PBEsol run on orthorhombic Cu3Pt6SiB3S14 (#17) finished: theoretical band-gap energy = 0.49 eV
HSE06 with spin-orbit coupling where it matters, at 300 K run on orthorhombic GaAs5 (#55), carriers: electrons finished: n-type DOS effective mass m_d* at the HSE06 level = 0.50 mₑ
r2SCAN run on tetragonal CuAlAs4 (#76), (113) facet (remark: may be polar) finished: E_surf = 0.73 J/m2
r2SCAN+rVV10 run on rhombohedral TlPrTe2 (#166), (0001) facet, a different cut (remark: may be polar) finished: E_surf = 0.68 J/m2